DFT results

bare W(110), surface W atom (bonded to 10 W, and to 2 F of the adsorbate; 0.1 Å above the adsorbate-free surface's top heavy atom) beside reacted ClF3 (split into Cl (on W) and 3 × F (on W)), coverage 0.88 per nm² by r2SCAN on r2SCAN+rVV10 geometries (remark: other products may be lower) => Bader charge of W (ground state) 0.31 e, Bader charge of W (with the core hole, counting its charge) -0.20 e